First-principles data

Ti6PdAg (space group Pm-3) | DFT (PBEsol) | ν (Hill average) 0.338 | aggregate compressional wave velocity V_P 5.667 km s⁻¹ | polycrystalline shear wave velocity 2.805 km s⁻¹ | Debye characteristic temperature from elastic data 372.7 K
ScInCdSe3 (space group Cmcm) | hybrid DFT (HSE06) | ν (Hill average) 0.282 | aggregate compressional wave velocity V_P 2.452 km s⁻¹ | polycrystalline shear wave velocity 1.350 km s⁻¹ | Debye characteristic temperature from elastic data 149.0 K
BaAg5 (space group F-43m) | DFT (PBEsol) | ν (Hill average) 0.376 | aggregate compressional wave velocity V_P 3.284 km s⁻¹ | polycrystalline shear wave velocity 1.463 km s⁻¹ | Debye characteristic temperature from elastic data 178.3 K
V3Zn (space group Cmmm) | DFT (PBEsol) | ν (Hill average) 0.348 | aggregate compressional wave velocity V_P 6.021 km s⁻¹ | polycrystalline shear wave velocity 2.909 km s⁻¹ | Debye characteristic temperature from elastic data 413.5 K